DFT results

With hybrid DFT (HSE06), we obtain for silver at the gallium position (Ag_Ga) in GaN (charge 0, spin 1, about Cs symmetry, nucleus: N with 3 Ga at 1.93 to 1.95 Å and 1 Ag at 2.18 Å, with the most spin, mean of 2 alike) a principal ¹⁴N hyperfine value (smallest in size) of 3.07 MHz, a principal ¹⁴N hyperfine value (middle in size) of 4.24 MHz, a principal ¹⁴N hyperfine value (largest in size) of 37.8 MHz and a core-polarization part of the isotropic ¹⁴N hyperfine coupling of -12.1 MHz.

Calculations on Mg on B's site next to interstitial H in h-BN [P63/mmc] (at the measured lattice, charge +1, spin 1/2, about C1 symmetry, nucleus: N with 2 B at 1.44 Å and 1 Mg at 2.00 Å, with the most spin) with hybrid DFT (HSE06) yield a principal ¹⁴N hyperfine value (smallest in size) of 3.64 MHz, a principal ¹⁴N hyperfine value (middle in size) of 5.02 MHz, a principal ¹⁴N hyperfine value (largest in size) of 93.7 MHz and a core-polarization part of the isotropic ¹⁴N hyperfine coupling of -29.5 MHz.

With hybrid DFT (HSE06), we obtain for Si on Al's site next to a vacancy of N in wurtzite AlN [P63mc] (charge -3, spin 1/2, about Cs symmetry, nucleus: N with 4 Al at 1.80 to 2.17 Å, 2.97 Å from the atom with the most spin) a principal ¹⁴N hyperfine value (smallest in size) of 5.53 MHz, a principal ¹⁴N hyperfine value (middle in size) of 5.56 MHz, a principal ¹⁴N hyperfine value (largest in size) of 9.80 MHz and a core-polarization part of the isotropic ¹⁴N hyperfine coupling of -1.23 MHz.